DFT results

According to DFT-r2SCAN, C interstitial transport along the (011) twin in C54-structured TiSi2 (with a the shortest axis and c the longest) (remark: not checked against measurements) has an activation energy for migration along [100] of 1.03 eV, an activation energy for migration along [01-1] of 0.97 eV, a lowest-direction migration energy relative to bulk of -0.01 eV and a migration barrier in the easiest direction minus the bulk's, plus the segregation energy of -0.14 eV.

According to RPBE on r2SCAN geometries, gold diffusing by the vacancy mechanism in orthorhombic TiSi (space group Pnma, orthorhombic) (Ti-site substitution plus Ti vacancy, b < c < a cell convention) (remark: not checked against measurements; activation energies built on it missed their lab check) has an E_m along [010] of 3.09 eV, an upper-bound activation energy for migration in three dimensions of 3.53 eV and an energy of the highest solute–vacancy exchange transition state above the lowest-energy solute–vacancy pair of 0.69 eV.

At the DFT-r2SCAN level, palladium diffusing by the vacancy mechanism in cubic ZrC (space group Fm-3m, cubic) (substitutional on the Zr site, paired with V_Zr) (remark: not checked against measurements; a lower path may be missing; activation energies built on it missed their lab check) shows a migration barrier in all three dimensions of 4.51 eV and an energy of the highest solute–vacancy exchange transition state above the lowest-energy solute–vacancy pair of 4.27 eV.

At the PBEsol on r2SCAN geometries level, lithium diffusing by the vacancy mechanism in cubic TiC (space group Fm-3m, cubic) (substitutional on the Ti site, paired with V_Ti) (remark: not checked against measurements; a lower path may be missing; activation energies built on it missed their lab check) shows a migration barrier in all three dimensions of 5.45 eV and an energy of the highest solute–vacancy exchange transition state above the lowest-energy solute–vacancy pair of 4.91 eV.

At the PBEsol on r2SCAN geometries level, rhodium diffusing by the vacancy mechanism in cubic Mo3Si (space group Pm-3n, cubic) (substitutional on the Mo site, paired with V_Mo) (remark: not checked against measurements; an upper bound; activation energies built on it missed their lab check) shows an E_m along [010] of 2.96 eV, an upper-bound activation energy for migration in three dimensions of 3.08 eV and an energy of the highest solute–vacancy exchange transition state above the lowest-energy solute–vacancy pair of 2.03 eV.

At the DFT-PBEsol level, diffusion of the pair of substitutional S and a vacancy on Ru sites along the coincidence interface of RuAl(110) with Ta-terminated WC-type TaN(0001) (matched at 6:10 surface cells, rotated by 24.7°, TaN strained by 1.6% and -0.5%) (remark: the same calculation in r2SCAN missed its lab check; an idealized interface) shows an activation energy for migration along [001] of 3.71 eV and an activation energy for migration along [1-10] of 3.71 eV.

According to DFT-r2SCAN, yttrium diffusing by the vacancy mechanism in hexagonal WC (space group P-6m2, hexagonal) (substitutional on the W site, paired with V_W) (remark: not checked against measurements; activation energies built on it missed their lab check) has a migration energy in the (001) plane of 4.27 eV, an upper-bound activation energy for migration in three dimensions of 4.49 eV and an energy of the highest solute–vacancy exchange transition state above the lowest-energy solute–vacancy pair of 1.23 eV.

According to DFT-r2SCAN, diffusion of the pair of substitutional P and a vacancy on Al sites along the Σ5 (210)[001] symmetric tilt grain boundary in L12 Al3Sc (remark: not checked against measurements) has an activation energy for migration along [001] of 1.15 eV, an activation energy for migration along [1-20] of 1.27 eV, a lowest-direction migration energy relative to bulk of -0.14 eV and a migration barrier in the easiest direction minus the bulk's, plus the segregation energy of -1.81 eV.